DFT results

CaGe$_{2}$O$_{5}$ (space group P$\bar{1}$) / DD-r²SCANH with spin-orbit coupling / excess of the smallest direct bandgap over the fundamental bandgap at the DD-r2SCANH level 0.03 eV
Ca2SnO4 (space group Pbam) / DD-r²SCANH with spin-orbit coupling / excess of the smallest direct bandgap over the fundamental bandgap at the DD-r2SCANH level 0.11 eV